First-principles data

Q: What does DFT-r2SCAN give for ScMn₂H₄ (I4₁/a)?
A: The largest atomic moment is 3.02 μB, the magnetisation is 0.00 T, the size of the spin polarisation at Fermi level is 0.0 % and the lead of parallel spins over the best other order is -33 meV per magnetic atom.

Task: estimate the r²SCAN+U result for SrCa₄O₅ (R3̄m).
Answer: energy of formation -3.23 eV/atom